Simulation summary

1. YRu2Sb2 (I4/mmm, tetragonal): DFT (r2SCAN) bare intraband plasma frequency ħω_p 3.77 eV, lowest principal unscreened plasma frequency 3.05 eV, lowest volume plasmon energy E_p 16.98 eV, solar absorptance of an opaque sample 50 %, daylight transmittance of a 10 nm film 31 %, hyperbolic bandwidth 0.00 eV
2. CsRbAu2Hg2 (P-3m1, trigonal): DFT (r2SCAN) bare intraband plasma frequency ħω_p 3.81 eV, lowest principal unscreened plasma frequency 2.54 eV, lowest volume plasmon energy E_p 1.49 eV, width of the transparency window above the plasmon 0.08 eV, solar absorptance of an opaque sample 58 %, daylight transmittance of a 10 nm film 48 %
3. Y4CuTe2Se (P2/m, monoclinic): r2SCAN+rVV10 bare intraband plasma frequency ħω_p 2.61 eV, lowest principal unscreened plasma frequency 2.21 eV, lowest volume plasmon energy E_p 15.36 eV, solar absorptance of an opaque sample 58 %, daylight transmittance of a 10 nm film 59 %, hyperbolic bandwidth 0.00 eV
4. CaPtAuAl5 (Imm2, orthorhombic): DFT (r2SCAN) bare intraband plasma frequency ħω_p 5.15 eV, lowest principal unscreened plasma frequency 4.90 eV, lowest volume plasmon energy E_p 15.17 eV, solar absorptance of an opaque sample 40 %, daylight transmittance of a 10 nm film 18 %, hyperbolic bandwidth 0.00 eV
5. RhPdPt2 (R-3m): DFT (r2SCAN) bare intraband plasma frequency ħω_p 7.21 eV, lowest principal unscreened plasma frequency 6.23 eV, negative of the ratio of the real to the imaginary part of the permittivity at 633 nm 0.96, solar absorptance of an opaque sample 21 %, daylight transmittance of a 10 nm film 16 %, hyperbolic bandwidth 0.00 eV
6. Ba3SrZn8 (P3m1, trigonal): DFT (r2SCAN) bare intraband plasma frequency ħω_p 3.19 eV, lowest principal unscreened plasma frequency 2.96 eV, lowest volume plasmon energy E_p 10.17 eV, negative of the ratio of the real to the imaginary part of the permittivity at 633 nm 0.03, solar absorptance of an opaque sample 37 %, daylight transmittance of a 10 nm film 22 %
7. Pd3Pt (Cmmm, orthorhombic): DFT (r2SCAN) bare intraband plasma frequency ħω_p 6.86 eV, lowest principal unscreened plasma frequency 6.66 eV, negative of the ratio of the real to the imaginary part of the permittivity at 633 nm 1.0, solar absorptance of an opaque sample 22 %, daylight transmittance of a 10 nm film 21 %, hyperbolic bandwidth 0.00 eV
8. Co4NiPt (Pmmm, orthorhombic): DFT (r2SCAN) bare intraband plasma frequency ħω_p 6.33 eV, lowest principal unscreened plasma frequency 6.04 eV, negative of the ratio of the real to the imaginary part of the permittivity at 633 nm 0.51, solar absorptance of an opaque sample 28 %, daylight transmittance of a 10 nm film 19 %, hyperbolic bandwidth 0.00 eV
9. TiPd5Pt6 (Immm, orthorhombic): DFT (r2SCAN) bare intraband plasma frequency ħω_p 4.15 eV, lowest principal unscreened plasma frequency 3.98 eV, negative of the ratio of the real to the imaginary part of the permittivity at 633 nm 0.61, solar absorptance of an opaque sample 26 %, daylight transmittance of a 10 nm film 15 %, hyperbolic bandwidth 0.00 eV
10. Ca3Rh4P4 (I-43m, cubic): DFT (r2SCAN) bare intraband plasma frequency ħω_p 3.03 eV, lowest volume plasmon energy E_p 16.23 eV, solar absorptance of an opaque sample 51 %, daylight transmittance of a 10 nm film 34 %, average interband contribution to Im(ε) in the 800–2500 nm range 23
11. Ba4Pd2Bi5 (P2/m): r2SCAN+rVV10 bare intraband plasma frequency ħω_p 2.76 eV, lowest principal unscreened plasma frequency 1.86 eV, lowest volume plasmon energy E_p 10.04 eV, solar absorptance of an opaque sample 52 %, daylight transmittance of a 10 nm film 38 %, hyperbolic bandwidth 0.00 eV
12. AgHf4Te8 (F-43m, cubic): r2SCAN+rVV10 bare intraband plasma frequency ħω_p 2.11 eV, lowest volume plasmon energy E_p 0.58 eV, width of the transparency window above the plasmon 0.00 eV, solar absorptance of an opaque sample 64 %, daylight transmittance of a 10 nm film 40 %, average interband contribution to Im(ε) in the 800–2500 nm range 4.9